First-principles data

Calculations on a surface Ni atom (bonded to 4 Si, and to Cl of the adsorbate; 0.3 Å above the adsorbate-free surface's top heavy atom; one of 2 alike) beside reacted SnCl4 (split into Cl2Sn (on Ni and Si) and 2 × Cl (on Si)) on bare NiSi(010), in the setting Pnma, whose b is the shortest axis (coverage 0.89 per nm²) with r²SCAN on r²SCAN+rVV10 geometries (remark: the thin slab distorts; the surface is metastable, as it has a lower form; other products may be lower) yield a Bader charge of Ni (ground state) of -0.37 e and a Bader charge of Ni (with the core hole, counting its charge) of 0.00 e.

With r²SCAN on r²SCAN+rVV10 geometries, we obtain for a surface Ni atom (bonded to 6 Al and 4 Ni, and to C of the adsorbate; level with the adsorbate-free surface's top heavy atom; Ni-Al 2.47 to 2.56 Å, Ni-Ni 2.83 to 2.92 Å, Ni-adsorbate C 1.94 Å) beside reacted W(CO)6 (split into C5O5W (on Al and Ni) and CO (on Ni)) on clean (110)-oriented NiAl surface (adsorption density 1.08 nm⁻²) (remark: other products may be lower) a Bader charge of Ni (ground state) of -1.18 e and a Bader charge of Ni (with the core hole, counting its charge) of -0.53 e.